| formula | space group | system | functional | result |
|---|---|---|---|---|
| ZnBr2 | I-42d | Hg substituting for Zn, 1 in 10 | DFT-r2SCAN | cell length a 5.829 angstrom; unit-cell parameter c 10.79 angstrom; average bond length at the dopant site (4 nearest neighbors) 2.654 angstrom; relative variation of the volume per atom 1.530 % |
| monoclinic Ag1 In1 Mg2 Se4 | Cm | substitutional Pb on the Ag site (Pb$_{\mathrm{Ag}}$), substituted fraction x = 1/4 | DFT-r2SCAN | cell length a 15.47 angstrom; lattice parameter b 4.367 angstrom; unit-cell parameter c 7.318 angstrom; average bond length at the dopant site (4 nearest neighbors) 2.920 angstrom; relative variation of the volume per atom 2.707 % |
| hexagonal Ag2 In1 | P$\bar{6}$m2 | substitutional Sn on the In site (Sn$_{\mathrm{In}}$) (site 1 of 3), substituted fraction x = 1/16 | DFT-r2SCAN | cell length a 3.083 angstrom; unit-cell parameter c 28.37 angstrom; average bond length at the dopant site (12 nearest neighbors) 3.062 angstrom; relative variation of the volume per atom 0.312 % |
| hexagonal As1 P1 Sc2 | P6$_3$/mmc | - | DFT-r2SCAN | cell length a 3.809 angstrom; unit-cell parameter c 12.73 angstrom |
| monoclinic Cd3 S5 Se3 Zn5 | Cm | substitutional As on the Se site (As$_{\mathrm{Se}}$) (next to 2 Cd and 2 Zn), substituted fraction x = 1/6 | DFT-r2SCAN | cell length a 27.33 angstrom; lattice parameter b 3.929 angstrom; unit-cell parameter c 6.988 angstrom; average bond length at the dopant site (4 nearest neighbors) 2.507 angstrom; relative variation of the volume per atom -0.281 % |
| orthorhombic Ba2 Ga4 Pd3 Pt1 | C222 | substitutional Si on the Ga site (Si$_{\mathrm{Ga}}$) (site 2 of 3), substituted fraction x = 1/12 | DFT-PBEsol | cell length a 6.340 angstrom; lattice parameter b 6.248 angstrom; unit-cell parameter c 10.32 angstrom; average bond length at the dopant site (4 nearest neighbors) 2.482 angstrom; relative variation of the volume per atom -0.530 % |
| hexagonal Se4 Ti3 | P6$_3$/m | substitutional N on the Se site (N$_{\mathrm{Se}}$) (6-fold site), substituted fraction x = 1/16 | DFT-r2SCAN | cell length a 9.785 angstrom; unit-cell parameter c 3.526 angstrom; average bond length at the dopant site (6 nearest neighbors) 2.263 angstrom; relative variation of the volume per atom -3.647 % |
| trigonal Al11 Ge1 In12 P20 Sb4 | P3m1 | - | DFT-r2SCAN | cell length a 8.181 angstrom; unit-cell parameter c 20.27 angstrom |
| trigonal Co3 Fe1 Ga2 | P$\bar{3}$m1 | - | DFT-PBEsol | cell length a 3.990 angstrom; unit-cell parameter c 9.814 angstrom |
| tetragonal Ni1 Pb3 Sr1 | I4mm | - | DFT-r2SCAN | cell length a 4.943 angstrom; unit-cell parameter c 11.16 angstrom; density ρ 9.349 g/cc; mean nearest-neighbour distance 2.783 angstrom; avg. NN distance (Pb) 2.607 angstrom |
| kesterite Cu$_2$ZnSnS$_4$ | - | substitutional Bi on the Cu site (Bi$_{\mathrm{Cu}}$) (site 1 of 2), substituted fraction x = 1/10 | DFT-r2SCAN | cell length a 5.494 angstrom; unit-cell parameter c 11.01 angstrom; average bond length at the dopant site (4 nearest neighbors) 2.702 angstrom; relative variation of the volume per atom 4.809 % |
| cubic Ag2 Mg1 Zn1 | Fm$\bar{3}$m | substitutional Pb on the Mg site (Pb$_{\mathrm{Mg}}$), substituted fraction x = 1/8 | DFT-r2SCAN | cell length a 6.474 angstrom; average bond length at the dopant site (8 nearest neighbors) 2.913 angstrom; relative variation of the volume per atom 2.493 % |
| rhombohedral Cd1 Mg1 Se1 Te1 | R3m | substitutional Zn on the Cd site (Zn$_{\mathrm{Cd}}$), doped with 12.5% zinc | DFT-HSE06 | cell length a 4.418 angstrom; unit-cell parameter c 21.64 angstrom; average bond length at the dopant site (4 nearest neighbors) 2.612 angstrom; relative variation of the volume per atom -1.268 % |
| tetragonal Au1 Ba1 Sn3 | I4mm | substitutional Pd on the Au site (Pd$_{\mathrm{Au}}$), substituted fraction x = 1/5 | DFT-r2SCAN | cell length a 5.021 angstrom; unit-cell parameter c 11.24 angstrom; average bond length at the dopant site (5 nearest neighbors) 2.694 angstrom; relative variation of the volume per atom -1.044 % |
| rhombohedral Cu4 P2 Sc1 | R$\bar{3}$m | - | DFT-r2SCAN | cell length a 3.922 angstrom; unit-cell parameter c 21.11 angstrom; density ρ 6.397 g/cc; mean nearest-neighbour distance 2.383 angstrom; shortest nearest-neighbor distance 2.306 angstrom |
| triclinic Cr1 Ga1 Se3 | P$\bar{1}$ | - | r²SCAN+rVV10 | cell length a 3.727 angstrom; lattice parameter b 6.292 angstrom; unit-cell parameter c 10.09 angstrom |